Simulation summary

## MoSi2C3 (P3m1), Sb substituting for Si (site 1 of 2), 25% Sb
GGA-PBE results
density of states within about 0.4 eV of the Fermi level: 0.429 states/eV per atom